First-principles data

| Crystal | Case | Method | Remark | Result |
|---|---|---|---|---|
| interstitial F in amorphous Ga2O3 | at a site where it rests at charge -1 as a fluoride ion, with F bonded to Ga at 2.03 Å, Ga at 2.08 Å, Fermi level at the conduction band minimum, against ½F2 | DD-PBE0 | a learned potential made the glass; not checked against measurements; one site in one model | ΔEf (charge -1) -4.07 eV |
| fluorine incorporated in place of oxygen in an amorphous InGaZnO4 network quenched at 3 kelvin per picosecond | at an O site originally bonded to Zn at 1.98 Å, In at 2.15 Å, In at 2.17 Å, In at 2.19 Å, Fermi level at the conduction band minimum, against ½F2 and ½O2 | r2SCAN | a learned potential made the glass; not checked against measurements; one site in one model | ΔEf (charge +1) -1.37 eV; ΔEf (charge -1) 1.50 eV |
| Rh(cod) adsorbed on Rh(211) | cod: 1,5-cyclooctadiene | RPBE//rev-vdW-DF2 | the same calculation in rev-vdW-DF2 missed its lab check | formation energy E_f with respect to solid rhodium and gaseous CH4 and H2 8.41 eV |
| F_i defect in amorphous In-Ga-Zn oxide, cation ratio In:Ga:Zn = 3:1:1 | mean over 4 sites with 2 In around the defect's anion, Fermi level at the conduction band minimum, against ½F2 | HSE06 | a learned potential made the glass; not checked against measurements | ΔEf (charge -1) -2.93 eV |